Hg5Be3S6Se2 [#156] by M06-SX → average volume per atom 22.0 Å³/atom